The reaction Ru(PhEt)(Et-chd) → Ru(PhEt)* + Et-chd (Ru(PhEt)(Et-chd) = (1-ethyl-1,4-cyclohexadiene)(ethylbenzene)ruthenium) at a full inhibitor layer of (dimethylamino)trimethylsilane (bound by SiMe3(NMe2) + H* → SiC3H9* + C2H7N; 0.7 per nm²) on methylated amorphous SiO2 (a model of SiOCH), with 2.8 Si-CH3 and 1.4 OH per nm² (1.45 nm² cell, gas at 10 Pa) was studied in transition-state theory on ωB97M-V//r2SCAN+rVV10 (remark: not checked against measurements; crowded by its periodic images; no saddle was found; one patch of a glass that a learned potential made; the products lie above the transition state; the slab may have a lower form; with estimated vibrations), where its log10(r_net / s⁻¹) per site at 150 °C, competing reactions neglected equals -35.5, its log10(r_net / s⁻¹) per site at 250 °C, competing reactions neglected equals -28.7 and its log10(r_net / s⁻¹) per site at 350 °C, competing reactions neglected equals -24.1.
the Σ37 (610)[001] symmetric tilt grain boundary in fcc Ir was studied in DFT (r2SCAN), where its minimum Ir–Ir separation equals 2.35 Å.
Within DFT (r2SCAN), hexagonal AlN (space group P63mc) (B4 structure, fully relaxed (pure) shear in the (10-10)[-12-10] system) is found to have a minimum acoustic wave modulus ρv_min² (21% shear strain) of 18.8 GPa.
gaseous WOCl4(OH2) (name: aquatetrachlorooxotungsten) was studied in r2SCAN-D4//ωB97X-D3(BJ) (remark: not checked against measurements), where its vertical IE equals 10.21 eV, its adiabatic ionization energy (AIE) equals 9.80 eV, its vertical electron affinity EA_v equals 2.85 eV, its adiabatic EA equals 3.19 eV and its E(neutral) − E(anion) at the anion's equilibrium geometry equals 3.42 eV.
Within optB88-vdW//rev-vdW-DF2, CH3C(C)CHC(C)CH* dissociation to CH3C(C)CHC(C)C* + H* at the (0001) surface of ruthenium (remark: not checked against measurements) is found to have a reaction energy E_rxn, non-interacting separate adsorbates of 0.06 eV.
Sn on Ga's site in ZnInGaO4 (space group R3m) (ordered model, charge +1, no free-carrier scattering, 1e20 defects/cm³, averaged over directions) was studied in PBEsol (partly with r2SCAN force constants) + T-matrix and Boltzmann transport (remark: the same calculation in r2SCAN missed its lab check on dopants that give free carriers; the defect's scattering is probably a little low; the real, disordered material conducts heat much less well), where its 300 K lattice thermal conductivity with phonon MFPs boundary-limited to 20 nm equals 5.12 W/m-K, its 300 K lattice thermal conductivity with phonon MFPs boundary-limited to 100 nm equals 9.03 W/m-K and its 300 K lattice thermal conductivity with phonon MFPs boundary-limited to 1000 nm equals 15.4 W/m-K.
Within DFT (r2SCAN), H at the Σ7(321)[-111] symmetric tilt GB in fcc Rh (at interstitial sites, 1.23 atoms nm⁻² of solute) is found to have a nearest-neighbor H-Rh distance (shortest) of 1.79 Å, a Bader partial charge on the H solute of -0.10 e and a normal expansion relative to the clean grain boundary of 0.02 Å.
Within r2SCAN+rVV10, the reaction Cu* + HCl(g) + NH3(g) → CuCl(NH3)(g) + 0.5 H2(g) at the added Cu atom (originally bonded to 3 Cu) on Cu(111) with an adatom (1.37 nm² cell) (remark: not checked against measurements) is found to have an overall reaction energy, normalised to the number of atoms removed of -0.59 eV.
Within harmonic transition-state theory on r2SCAN+rVV10//rev-vdW-DF2, SiFI* → SiI* + F* on the Si-terminated TaSi2(10-12) surface (remark: the same calculation in rev-vdW-DF2 missed its lab check on barriers; the surface itself rearranges) is found to have a log₁₀ of the forward rate constant kf (s⁻¹) at 200 °C of 8.6, a log₁₀ of the forward rate constant kf (s⁻¹) at 300 °C of 9.2, a log₁₀ of the forward rate constant kf (s⁻¹) at 400 °C of 9.7 and a log10 of the site-normalized backward rate constant in s⁻¹ at unit coverages, 300 °C of 6.4.
Within BEEF-vdW on rev-vdW-DF2 geometries, an ordered monolayer of the thiol C11H24OS (R-SH → RS* + H*, R = 11-hydroxyundecyl, H* on a surface anion) on clean monoclinic HfO2(-111) (1-molecule cell, 2.29 molecules/nm²) (remark: this kind of calculation missed its lab check; such changes were mostly too negative) is found to have a ΔΦ (vacuum level shift, no band bending) of -1.31 eV.
A Zn atom (bonded to 5 O; 3.92 Å from the defect) at an O vacancy holding two H (charge 0; as two H on metals; the missing O was bonded to 3 In; nearest metals In at 2.0 Å, In at 2.2 Å, In at 2.5 Å, Zn at 2.6 Å and In at 3.6 Å) in amorphous In-Ga-Zn oxide (In:Ga:Zn = 3:1:1) was studied in DFT (r2SCAN) (remark: such values missed their lab check; a learned potential made the glass), where its QCC C_Q for Zn-67 equals 26.5 MHz and its electric field gradient asymmetry parameter equals 0.69.
Within LAK, cubic BaPtP (space group P213) (cell and coordinates from the r²SCAN meta-GGA) is found to have a Sharvin conductance per unit area through the (001) plane of 0.136 ×10¹⁵ S/m², a Sharvin conductance per unit area through the (110) plane of 0.138 ×10¹⁵ S/m² and a Sharvin conductance per unit area through the (111) plane of 0.140 ×10¹⁵ S/m².
V_O–2H complex near the interface of a-Al2O3 on a-InGaZnO4 (d_int = 0.4 Å (in a-Al2O3, from interface #2)) was studied in hybrid DFT (HSE06) (remark: one site in one model; not checked against measurements), where its energy released on binding 2 free H atoms at constant charge +1 equals 3.67 eV and its energy released on binding 2 free H atoms at constant charge 0 equals 4.09 eV.
interstitial Ti inside the layer in free-standing monolayer InSe was studied in rev-vdW-DF2 (remark: the same atoms are lower as another defect; not checked against measurements), where its q = 0 formation energy w.r.t. hcp Ti equals 1.72 eV.
A surface O atom (bonded to 2 Al, and to Mo of the adsorbate; 0.1 Å below the adsorbate-free surface's top heavy atom) beside the adsorbed product of the step MoF6 → MoF5* + F* on pristine α-Al2O3(0001) (adsorbate coverage of 0.73 per nm²) was studied in r2SCAN on r2SCAN+rVV10 geometries (remark: the product may have lower forms), where its ground-state Bader charge of O equals -1.12 e.
Cu substituting for Ti in rutile TiO2 (charge -1, spin 1, about D2h symmetry, nucleus: O with 2 Ti at 1.91 to 1.92 Å and 1 Cu at 1.99 Å, 1.99 Å from the atom with the most spin, mean of 2 alike) was studied in hybrid DFT (HSE06), where its integrated p spin density inside the atomic PAW sphere equals 0.091 electrons.